r2SCAN+rVV10 gives the reaction Zr-O + HF → Zr-F + H-O of one molecule with one Zr-O bond in Zr2Al2O7 in the amorphous state (at one 2.38 Å bond picked as typical, with the attacked Zr bonded to 7 O, and the leaving O to 1 Al and 3 Zr at angles of 87°, 90° and 129° to the bond, in the product) (remark: a learned potential made the glass; other bonds change too; the molecule splits at another bond first) a partial charge of the attacked zirconium from Bader analysis of 2.64 e, an AIM charge on the departing oxygen atom of -1.40 e, an AIM charge on the fluorine atom from the reactant molecule of -0.87 e and a Bader effective charge of the H atom that undergoes transfer of 0.64 e.